Q: What does GGA-PBEsol give for chalcopyrite AgAlS₂ (-2% [001] uniaxial strain)?
A: The total (electronic + ionic) dielectric constant is 8.

Q: What does GGA-PBEsol give for A15 Mo₃Si (space group Pm3̄n, cubic)?
A: The theoretical density is 9.126 g cm⁻³, the average nearest-neighbor distance is 2.503 Å, the unit cell dimension a is 4.863 Å and the Si-site bond length averaged over the 12 nearest neighbours is 2.718 Å.
In experiments on it, the density is 8.97 g/cm³ (A15, X-ray) and a = 4.893 Å (Cr3Si type, annealed).

Q: What does SevenNet-l3i5 (machine-learned potential) give for hexagonal YNi₃Cu₂ (space group P6/mmm, hexagonal)?
A: The Hill-averaged shear modulus GH is 49.54 GPa, the isotropic Young's modulus in the Voigt–Reuss–Hill (VRH) scheme is 132.3 GPa, the single-crystal elastic constant C11 is 210.3 GPa, the single-crystal elastic constant C12 is 107.1 GPa, the single-crystal elastic constant C13 is 88.00 GPa and the single-crystal elastic constant C33 is 219.9 GPa.

Q: What does BEEF-vdW give for cubic AgIn₂ (space group Fm3̄m, cubic) (constrained to the CuIn₂ lattice)?
A: The average DOS within approximately ±0.2 eV of the Fermi level is 0.348 states/eV per atom and the Fermi-surface average of vF is 12.84 10⁵ m/s.

Q: What does r²SCAN give for monoclinic ZnN₆ (space group C2, monoclinic) (biaxially strained by -1.6% in the (001) plane)?
A: The average volume per atom is 14 Å3/atom.

Q: What does r2SCAN+rVV10 give for monoclinic YIn₂SbTe₆ (space group Pm, monoclinic) (constrained to the BiIn₂SbTe₆ lattice) (remark: without LO-TO splitting)?
A: The highest phonon wavenumber at q = 0 (without LO–TO splitting) is 184 cm-1.

Q: What does GGA-PBEsol give for ZnBeSe2 (space group I-42d) (+1.5% shear strain between [110] and [001])?
A: The E(ε) − E(0) is 0.697 meV/atom and the shear stress is 0.768 GPa.

Q: What does r²SCAN give for orthorhombic SnGe₅ (space group Imm2, orthorhombic) (biaxially strained by +4.5% in the (010) plane)?
A: The average DOS within approximately ±0.2 eV of the Fermi level is 0.050 states/eV per atom, the E(ε) − E(0) is 42.16 meV/atom and the average in-plane normal stress (+ tensile, − compressive) is 5.522 GPa.

Q: What does GGA-PBEsol give for monoclinic Ba₃RhO₆ (space group C2/m, monoclinic) (remark: not the ground state)?
A: The lowest zone-centre optic mode frequency (negative when imaginary) is 69.69 cm-1.

Task: estimate the MACE-MPA-0 (machine-learned potential) result for rhombohedral YCuOS (space group R3̄m, rhombohedral).
Answer: single-crystal elastic constant C44 34.77 GPa, VRH Poisson's ratio 0.300, longitudinal sound velocity vl (polycrystalline) 5.266 km s⁻¹, polycrystalline transverse sound velocity 2.812 km s⁻¹ and Debye temperature from elastic wave velocities 372.3 K

Q: What does r²SCAN give for orthorhombic LaLuAg₂Cu₂Zn₆ (space group Imm2, orthorhombic) (remark: without LO-TO splitting)?
A: The highest phonon wavenumber at q = 0 (without LO–TO splitting) is 234 cm-1.

Q: What does GGA-PBEsol give for MgZnS2 (space group Pna21) (-0.5% biaxial strain in the (001) plane)?
A: The average volume per atom is 21 Å3/atom.

Q: What does r²SCAN give for Ca3Zn5O8 (space group P3m1)?
A: The heat of formation is -2.1 eV atom⁻¹.

Q: What does GGA-PBEsol give for cubic Al₃Ge (space group Pm3̄m, cubic) (remark: without LO-TO splitting)?
A: The highest phonon wavenumber at q = 0 (without LO–TO splitting) is 285 cm-1.

Q: What does TASK give for orthorhombic PbLaNaSeTe₂ (space group Cmcm, orthorhombic)?
A: The computed E_gap is 2.0 eV.

Q: What does PET-OMat-S (machine-learned potential) give for MgZnGa6 (space group P4/mmm)?
A: The average volume per atom is 18 Å3/atom.